DFT results

Calculations on Pd$_3$PtNb$_2$ (No. 25) with GGA-PBEsol yield a longitudinal wave velocity of the polycrystalline aggregate of 5.346 km/s, an isotropic aggregate V$_S$ of 2.751 km/s and a θ$_D$ from the mean sound velocity of 369.2 K. Calculations on GaSCl (R3m) with rev-vdW-DF2 (remark: without LO-TO splitting) yield a maximum zone-center phonon frequency (no LO-TO splitting) of 413 cm^-1.